{"formula": "Lu2Sc4MoN8", "sg": "Cm", "xc": "DFT-r2SCAN", "cell volume per atom [Å3/atom]": 12.5}